{"formula": "amorphous In-Ga-Zn oxide (In:Ga:Zn = 1:2:1)", "case": "Ga atom (bonded to 5 O; to 6 O without the defect; 2.77 Å from the defect) at interstitial H (charge +1; as a hydroxyl; nearest metals Ga at 2.4 Å, Ga at 2.8 Å, Ga at 2.8 Å, Zn at 2.8 Å and Ga at 2.9 Å)", "xc": "HSE06 on r2SCAN geometries", "remark": "such values missed their lab check; a learned potential made the glass; includes a lasting rearrangement of the glass", "quadrupole interaction constant C_Q of the ⁷¹Ga nucleus [MHz]": 16.0}
{"formula": "amorphous In-Ga oxide (In:Ga = 1:5)", "case": "Ga atom (bonded to 4 O; 3.16 Å from the defect) (the higher in coupling of 2 such) at an O vacancy with two H 4.2 and 7.2 Å away (charge +2; as one H on metal and a hydroxyl; the missing O was bonded to 3 Ga; the metals nearest to the vacant site are Ga at 1.9 Å, Ga at 2.2 Å, Ga at 2.3 Å, Ga at 3.0 Å and Ga at 3.0 Å)", "xc": "DFT-r2SCAN", "remark": "such values missed their lab check; a learned potential made the glass", "quadrupole interaction constant C_Q of the ⁷¹Ga nucleus [MHz]": 17.7, "EFG asymmetry parameter η": 0.54}
{"formula": "amorphous In-Ga oxide (In:Ga = 1:2)", "case": "Ga atom (bonded to 4 O at 1.84 to 1.93 Å), defect-free, quenched sample 6", "xc": "r2SCAN with semicore states", "remark": "such values missed their lab check; a learned potential made the glass", "quadrupole interaction constant C_Q of the ⁷¹Ga nucleus [MHz]": 23.3}
{"formula": "amorphous Ga-Zn oxide (Ga:Zn = 2:1)", "case": "Ga atom (bonded to 4 O; 3.96 Å from the defect) at an O vacancy with two H 3.4 and 5.8 Å away (charge +2; as one H on metal and a hydroxyl; the missing O was bonded to 2 Ga and 1 Zn; the metals nearest to the vacant site are Ga at 1.7 Å, Ga at 2.0 Å, Zn at 2.2 Å, Ga at 3.3 Å and Zn at 3.4 Å)", "xc": "DFT-r2SCAN", "remark": "such values missed their lab check; a learned potential made the glass; includes a lasting rearrangement of the glass", "quadrupole interaction constant C_Q of the ⁷¹Ga nucleus [MHz]": -21.0, "EFG asymmetry parameter η": 0.85}
{"formula": "amorphous 4:1:1 indium-gallium-zinc oxide", "case": "Ga atom (bonded to 4 O; to 5 O without the defect; 2.06 Å from the defect) at an O vacancy (charge +2; the missing O was bonded to 2 In and 1 Ga; nearest metals In at 2.0 Å, Ga at 2.1 Å, In at 2.7 Å, Zn at 3.1 Å and Ga at 3.1 Å)", "xc": "DFT-r2SCAN", "remark": "such values missed their lab check; a learned potential made the glass", "quadrupole interaction constant C_Q of the ⁷¹Ga nucleus [MHz]": 9.9, "EFG asymmetry parameter η": 0.88}
{"formula": "amorphous 1:4:1 indium-gallium-zinc oxide", "case": "Ga atom (bonded to 5 O; 3.89 Å from the defect) at an O vacancy holding one H (charge +1; as H on metal; the missing O was bonded to 2 Ga and 1 Zn; nearest metals Zn at 1.6 Å, Ga at 1.7 Å, Ga at 3.1 Å, Ga at 3.1 Å and Ga at 3.3 Å)", "xc": "HSE06 on r2SCAN geometries", "remark": "such values missed their lab check; a learned potential made the glass", "quadrupole interaction constant C_Q of the ⁷¹Ga nucleus [MHz]": -14.0}
{"formula": "amorphous gallium zinc oxide with an atomic Ga:Zn ratio of 1:1", "case": "Ga atom (bonded to 4 O; 2.41 Å from the defect) at interstitial H (charge +1; as a hydroxyl; nearest metals Zn at 2.3 Å, Zn at 2.3 Å, Ga at 2.4 Å, Zn at 2.5 Å and Ga at 3.0 Å)", "xc": "DFT-r2SCAN", "remark": "such values missed their lab check; a learned potential made the glass", "quadrupole interaction constant C_Q of the ⁷¹Ga nucleus [MHz]": 19.4, "EFG asymmetry parameter η": 0.88}
{"formula": "amorphous indium gallium oxide with an atomic In:Ga ratio of 1:1", "case": "Ga atom (bonded to 5 O; 3.55 Å from the defect) at an O vacancy (charge +2; the missing O was bonded to 2 In and 1 Ga; nearest metals In at 1.9 Å, In at 2.3 Å, Ga at 2.6 Å, Ga at 3.1 Å and In at 3.2 Å)", "xc": "HSE06 on r2SCAN geometries", "remark": "such values missed their lab check; a learned potential made the glass", "quadrupole interaction constant C_Q of the ⁷¹Ga nucleus [MHz]": -20.0}
{"formula": "amorphous form of Ga2O3", "case": "Ga atom (bonded to 4 O; 3.20 Å from the defect) at an O vacancy holding one H (charge -1; as H on metal; the missing O was bonded to 3 Ga; nearest metals Ga at 1.6 Å, Ga at 1.9 Å, Ga at 2.1 Å, Ga at 3.2 Å and Ga at 3.4 Å)", "xc": "HSE06 on r2SCAN geometries", "remark": "such values missed their lab check; a learned potential made the glass; metals trap two of the electrons", "quadrupole interaction constant C_Q of the ⁷¹Ga nucleus [MHz]": 11.6}
{"formula": "amorphous 2:1:3 indium-gallium-zinc oxide", "case": "Ga atom (bonded to 4 O at 1.81 to 1.88 Å), sample 7, generated by quenching, no defect introduced", "xc": "r2SCAN with semicore states", "remark": "such values missed their lab check; a learned potential made the glass", "quadrupole interaction constant C_Q of the ⁷¹Ga nucleus [MHz]": -16.4}
{"formula": "amorphous 1:1:2 indium-gallium-zinc oxide", "case": "Ga atom (bonded to 4 O at 1.83 to 1.86 Å), sample 8, generated by quenching, no defect introduced", "xc": "r2SCAN with semicore states", "remark": "such values missed their lab check; a learned potential made the glass", "quadrupole interaction constant C_Q of the ⁷¹Ga nucleus [MHz]": 22.1}
{"formula": "amorphous gallium zinc oxide with an atomic Ga:Zn ratio of 5:1", "case": "Ga atom (bonded to 5 O; 3.99 Å from the defect) at interstitial H (charge -1; as a hydroxyl; nearest metals Ga at 2.4 Å, Ga at 2.5 Å, Ga at 2.9 Å, Ga at 3.0 Å and Ga at 3.2 Å)", "xc": "DFT-r2SCAN", "remark": "such values missed their lab check; a learned potential made the glass; metals trap two of the electrons; includes a lasting rearrangement of the glass", "quadrupole interaction constant C_Q of the ⁷¹Ga nucleus [MHz]": -16.9, "EFG asymmetry parameter η": 0.37}
{"formula": "amorphous 5:1:3 indium-gallium-zinc oxide", "case": "Ga atom (bonded to 4 O; 2.38 Å from the defect) at interstitial H (charge +1; as a hydroxyl; nearest metals Zn at 2.4 Å, Ga at 2.4 Å, In at 2.4 Å, In at 2.5 Å and Zn at 2.6 Å)", "xc": "HSE06 on r2SCAN geometries", "remark": "such values missed their lab check; a learned potential made the glass", "quadrupole interaction constant C_Q of the ⁷¹Ga nucleus [MHz]": -8.4}
{"formula": "amorphous indium gallium oxide with an atomic In:Ga ratio of 2:1", "case": "Ga atom (bonded to 5 O at 1.91 to 2.03 Å), sample 4, generated by quenching, no defect introduced", "xc": "r2SCAN with semicore states", "remark": "such values missed their lab check; a learned potential made the glass", "quadrupole interaction constant C_Q of the ⁷¹Ga nucleus [MHz]": 13.5}
{"formula": "amorphous gallium zinc oxide with an atomic Ga:Zn ratio of 1:2", "case": "Ga atom (bonded to 4 O; 3.90 Å from the defect) at interstitial H (charge -1; as a hydroxyl; nearest metals Zn at 2.3 Å, Zn at 2.4 Å, Zn at 2.6 Å, Zn at 2.7 Å and Ga at 3.0 Å)", "xc": "DFT-r2SCAN", "remark": "such values missed their lab check; a learned potential made the glass; metals trap two of the electrons, and in HSE06 such forms are almost never as stable as charge +1; includes a lasting rearrangement of the glass", "quadrupole interaction constant C_Q of the ⁷¹Ga nucleus [MHz]": -17.3, "EFG asymmetry parameter η": 0.70}
{"formula": "amorphous 2:3:1 indium-gallium-zinc oxide", "case": "Ga atom (bonded to 4 O; 2.71 Å from the defect) at interstitial H (charge -1; as a hydroxyl; nearest metals Ga at 2.3 Å, Ga at 2.3 Å, Ga at 2.7 Å, In at 2.8 Å and In at 2.9 Å)", "xc": "HSE06 on r2SCAN geometries", "remark": "such values missed their lab check; a learned potential made the glass; metals trap two of the electrons, and in HSE06 such forms are almost never as stable as charge +1; the sign means little, as η is near 1", "quadrupole interaction constant C_Q of the ⁷¹Ga nucleus [MHz]": -12.8}
{"formula": "amorphous 1:3:6 indium-gallium-zinc oxide", "case": "Ga atom (bonded to 4 O at 1.83 to 1.93 Å), sample 6, generated by quenching, no defect introduced", "xc": "LAK on r2SCAN geometries", "remark": "such values missed their lab check; a learned potential made the glass", "quadrupole interaction constant C_Q of the ⁷¹Ga nucleus [MHz]": 14.3}
{"formula": "amorphous indium gallium oxide with an atomic In:Ga ratio of 3:1", "case": "Ga atom (bonded to 4 O; 2.01 Å from the defect) at an O vacancy (charge +2; the missing O was bonded to 2 In and 2 Ga; nearest metals Ga at 2.0 Å, Ga at 2.1 Å, In at 2.6 Å, In at 2.7 Å and In at 3.6 Å)", "xc": "LAK on r2SCAN geometries", "remark": "such values missed their lab check; a learned potential made the glass; the sign means little, as η is near 1", "quadrupole interaction constant C_Q of the ⁷¹Ga nucleus [MHz]": 16.5}
{"formula": "amorphous 3:2:1 indium-gallium-zinc oxide", "case": "Ga atom (bonded to 4 O at 1.80 to 1.90 Å), sample 7, generated by quenching, no defect introduced", "xc": "r2SCAN with semicore states", "remark": "such values missed their lab check; a learned potential made the glass", "quadrupole interaction constant C_Q of the ⁷¹Ga nucleus [MHz]": 20.0}
{"formula": "amorphous 1:3:2 indium-gallium-zinc oxide", "case": "Ga atom (bonded to 4 O; 3.57 Å from the defect) at an O vacancy (charge 0; the missing O was bonded to 1 Ga and 3 Zn; nearest metals Zn at 1.2 Å, Ga at 1.4 Å, Zn at 3.0 Å, Zn at 3.2 Å and Ga at 3.2 Å)", "xc": "HSE06 on r2SCAN geometries", "remark": "such values missed their lab check; a learned potential made the glass; includes a lasting rearrangement of the glass", "quadrupole interaction constant C_Q of the ⁷¹Ga nucleus [MHz]": 24.1}